ordered Sc₀.₆In₀.₄N (C2/m) by DFT (r2SCAN) → average electron effective mass 0.52 m_0
SnZrBa₂O₆ (Fm3̄m) by DFT (r2SCAN) → average electron effective mass 0.45 m_0
ordered Sn₁.₅Ge₀.₅SiN₄ (Pm) by GLLB-SC → average electron effective mass 0.26 m_0
NaBiF4 (R-3m) by PBEsol+D3(BJ) (remark: doubtful) → average electron effective mass 1.27 m_0
ordered In₀.₈Al₀.₂N (C2/m) by PBE+D3(BJ) → average electron effective mass 0.11 m_0
Hg₃CdMg₂S₆ (Cm) by DFT (PBEsol) → average electron effective mass 0.08 m_0
ordered Sn₀.₁₂₅Si₀.₈₇₅C (F4̄3m) by GFN1-xTB (tight binding) → average electron effective mass 0.45 m_0
Sb2O2BrI (P4mm), sheet, 2 layers by DFT-LDA → average electron effective mass 0.23 m_0
4H-PbI₂ by GLLB-SC → average electron effective mass 0.39 m_0
Ge3SeS5 (C2) by GLLB-SC → average electron effective mass 0.47 m_0
ordered Cd₀.₅Mg₀.₃₇₅Zn₀.₁₂₅Se₀.₃₇₅Te₀.₆₂₅ (Pm) by DFT (r2SCAN) → average electron effective mass 0.14 m_0
MoW₂TeS₃Se₂, atomically thin sheet by DFT (r2SCAN) → average electron effective mass 0.44 m_0